Calculated properties

Task: estimate the r2SCAN result for C14 FeBe2 (P63/mmc).
Answer: density 4.74 g/cm3, energy relative to the most stable decomposition products -88 meV atom⁻¹, cohesive energy 4.32 eV atom⁻¹ and DOS(EF) 0.27 per eV per atom
As measured, it has a density of 4.632 g/cm³ (X-ray density).

Task: estimate the r2SCAN+rVV10 result for the (111) face of CaEr₂Te₄ (P2/m) (remark: 4f levels left out).
Answer: electron affinity χ from a semilocal functional 4.10 eV and ionisation potential from a semi-local functional 4.97 eV